First-principles data

Pt2Al3 (space group P-3m1), interstitial O next to a vacancy of Al, vacancy on the 1a Al site / RPBE + defect scattering theory (remark: not checked against measurements; only metastable, as the same atoms are lower as a pair) / direction-averaged residual resistivity per atomic percent in the dilute limit 38.5 μΩ cm per at.%
niobium (Nb) (space group Im-3m), V_Nb-N_i complex / r2SCAN + defect scattering theory / residual resistivity per atomic percent in the dilute limit 8.47 μΩ cm per at.%
titanium disilicide (TiSi2) (space group Fddd), additional atom of chlorine, on the Si sublattice, displacing the host Si, axes ordered a < b < c / LAK + defect scattering theory (remark: not checked against measurements; less reliable, as a host atom has left its site) / direction-averaged residual resistivity per atomic percent in the dilute limit 21.5 μΩ cm per at.%
Ni2Al3 (space group P-3m1), N at a vacancy of Ni near Ni on Al's site, in place of one Al atom on the 2d site / LAK + defect scattering theory (remark: not checked against measurements; another form has nearly the same energy) / direction-averaged residual resistivity per atomic percent in the dilute limit 41.0 μΩ cm per at.%
platinum dialuminide (PtAl2) (space group Fm-3m), rearranged defect that replaces one Al with C / RPBE + defect scattering theory (remark: not checked against measurements; less reliable, as a host atom has left its site) / residual resistivity per atomic percent in the dilute limit 14.8 μΩ cm per at.%